First-principles data

Within LAK ΔSCF on r2SCAN geometries, a Ga atom (neighbours O at 1.82, 1.86, 1.91 and 1.94 Å; nearest metal Ga at 3.03 Å; 3.27 Å from the defect) at interstitial H (charge +1; as a hydroxyl; nearest metals Ga at 2.4 Å, Ga at 2.4 Å, Ga at 2.8 Å, Zn at 2.9 Å and Ga at 3.0 Å) in amorphous In-Ga-Zn oxide (In:Ga:Zn = 1:4:1) (remark: not checked against measurements; a learned potential made the glass; without the cell's charged background, about 0.2 eV higher per unit of positive charge) is found to have a gallium 2p core-level binding energy minus its mean value in the film without defects of 0.67 eV.

A Ga atom (neighbours O at 1.82, 1.87, 1.88, 1.93 and 2.21 Å; nearest metal Ga at 2.97 Å; 2.5 Å from the defect) at interstitial H (charge +1; as a hydroxyl; nearest metals In at 2.5 Å, Ga at 2.5 Å, In at 2.6 Å, In at 2.7 Å and Zn at 2.8 Å) in amorphous In-Ga-Zn-O (In:Ga:Zn = 3:1:2) was studied in HSE06 ΔSCF on r2SCAN geometries (remark: not checked against measurements; a learned potential made the glass; without the cell's charged background, about 0.2 eV higher per unit of positive charge), where its gallium 2p core-level binding energy minus its mean value in the film without defects equals -0.25 eV.

A Ga atom (with a share of the trapped electrons; neighbours O at 1.88, 1.88 and 1.97 Å; nearest metal Ga at 2.45 Å; 3.74 Å from the defect) at interstitial H (charge -1; as a hydroxyl; nearest metals Ga at 2.3 Å, Ga at 2.5 Å, Ga at 2.7 Å, Ga at 2.8 Å and Ga at 3.0 Å) in Ga$_2$O$_3$ in the amorphous state was studied in HSE06 ΔSCF on r2SCAN geometries (remark: not checked against measurements; a learned potential made the glass; metals trap two of the electrons; includes a lasting rearrangement of the glass; without the cell's charged background, about 0.2 eV higher per unit of positive charge), where its gallium 2p core-level binding energy minus its mean value in the film without defects equals -0.48 eV.

Within r2SCAN ΔSCF, a Ga atom (neighbours O at 1.83, 1.89 and 1.90 Å; H at 1.57 Å; nearest metal Ga at 3.12 Å; 1.57 Å from the defect) at interstitial H (charge -1; as H on metal; nearest metals Ga at 1.6 Å, Ga at 2.2 Å, Ga at 2.6 Å, In at 2.8 Å and Ga at 3.1 Å) in non-crystalline In-Ga oxide of metal composition In:Ga = 1:2 (remark: not checked against measurements; a learned potential made the glass; usually not the lowest form at this charge; without the cell's charged background, about 0.2 eV higher per unit of positive charge) is found to have a gallium 2p core-level binding energy minus its mean value in the film without defects of -0.55 eV.

A Ga atom (with a share of the trapped electrons; neighbours O at 1.89, 1.91 and 1.95 Å; nearest metal In at 2.66 Å; 1.62 Å from the defect) at an O vacancy holding one H (charge -1; as H on metal; the missing O was bonded to 3 In and 1 Ga; nearest metals Ga at 1.6 Å, In at 1.8 Å, In at 2.3 Å, In at 2.7 Å and In at 3.4 Å) in amorphous In-Ga-Zn oxide (In:Ga:Zn = 3:1:1) was studied in LAK ΔSCF on r2SCAN geometries (remark: not checked against measurements; a learned potential made the glass; metals trap two of the electrons, and in HSE06 such forms are almost never as stable as charge +1; without the cell's charged background, about 0.2 eV higher per unit of positive charge), where its gallium 2p core-level binding energy minus its mean value in the film without defects equals -0.28 eV.

A Ga atom (with a share of the trapped electrons; neighbours O at 1.86, 1.87 and 1.89 Å; nearest metal In at 2.53 Å; 1.68 Å from the defect) at an O vacancy holding one H (charge -1; as H on metal; the missing O was bonded to 2 In and 1 Ga; nearest metals Ga at 1.7 Å, In at 1.8 Å, In at 2.2 Å, Ga at 3.1 Å and Ga at 3.4 Å) in amorphous In-Ga-Zn oxide (In:Ga:Zn = 3:2:1) was studied in HSE06 ΔSCF on r2SCAN geometries (remark: not checked against measurements; a learned potential made the glass; it may ionize in a larger cell; metals trap two of the electrons, and in HSE06 such forms are almost never as stable as charge +1; without the cell's charged background, about 0.2 eV higher per unit of positive charge), where its gallium 2p core-level binding energy minus its mean value in the film without defects equals -0.76 eV.

Within HSE06 ΔSCF on r2SCAN geometries, a Ga atom (with a share of the trapped electrons; neighbours O at 1.92, 2.02 and 2.03 Å; nearest metal Zn at 2.49 Å; 3.87 Å from the defect) at an O vacancy holding one H (charge -1; as H on metal; the missing O was bonded to 2 Ga and 1 Zn; nearest metals Ga at 1.7 Å, Zn at 2.0 Å, Ga at 2.5 Å, Zn at 3.0 Å and Ga at 3.1 Å) in non-crystalline Ga-Zn oxide of metal composition Ga:Zn = 2:1 (remark: not checked against measurements; a learned potential made the glass; metals trap two of the electrons; without the cell's charged background, about 0.2 eV higher per unit of positive charge) is found to have a gallium 2p core-level binding energy minus its mean value in the film without defects of -0.72 eV.

Within HSE06 ΔSCF, a Ga atom (bonded to 1 F at 1.84 Å and 3 N at 1.92 to 1.94 Å; bonded to the added F; 1.0 Å into the GaN from the interface at the Ga face (0001) of GaN) at a Ga dangling bond (backed by three N) with added F (charge 0; 0.2 Å into the GaN from the interface at the Ga face (0001) of GaN) in a stack of Al2SiO5 on GaN(0001) (remark: atoms' shifts narrowly missed their lab check; one small model of the interface) is found to have a Ga 2p core-level shift relative to the same atom in the defect-free structure of 0.78 eV.